| Formula | Symmetry | System | Method | Remark | Surface energy [J/m2] |
|---|---|---|---|---|---|
| Ca₂GePd₂ (131) | Cmce, #64 | - | r²SCAN+rVV10 | - | 1.11 |
| YNi4Sn | F-43m | (110) surface, no spin | DFT-r2SCAN | - | 1.60 |
| Cr₂Ni₈O₁₁ (10-1) | P-1, #2 | - | r²SCAN+U | - | 2.18 |
| HfSiZr₂ (210) | P4₂/n, #86 | - | DFT-r2SCAN | - | 2.03 |
| BC₂La₃N (001) | Cmcm, #63 | - | DFT-PBEsol | - | 1.04 |
| RbKPbSnBr2Cl4 | P-1 | (011) surface | r²SCAN+rVV10 | - | 0.26 |
| Zr2WRe3 | R-3m | (02-21) surface | DFT-r2SCAN | - | 3.05 |
| As₂Cs₃Er (100) | Pccm, #49 | - | DFT-r2SCAN | - | 0.17 |
| Cs₂IN₃ (111) | P4/mbm, #127 | - | r²SCAN+rVV10 | - | 0.31 |
| NaWO3 | Im-3 | (310) surface | DFT-r2SCAN | - | 1.22 |
| CaPd₃Se₄ (100) | Pm-3n, #223 | - | DFT-r2SCAN | - | 0.63 |
| Hg₃S₂Se₄Zn₃ (105) | I-42d, #122 | - | r²SCAN+rVV10 | perhaps lowered by a distortion | 0.52 |
| Hf₂LiMg₂N₆Ta (201) | Fddd, #70 | - | DFT-r2SCAN | - | 1.59 |
| O₈Sn₃Zr (010) | Pmn2₁, #31 | same orientation, cut at a different position | DFT-r2SCAN | - | 1.46 |
| Cu₈HfO₂₄Ta₇ (010) | P2, #3 | - | DFT-r2SCAN | - | 0.95 |
| B₂Ca₂S₅ (021) | C2/c, #15 | - | DFT-r2SCAN | - | 0.48 |